Computed values

Calculations on HfPt₂Se₈Sn (No. 10) (uniaxial ε_[100] = +2.4%, ε⊥ = 0) with r2SCAN+D3(BJ) yield a softest optical mode frequency at q = 0 (negative if unstable) of -54.09 cm⁻¹.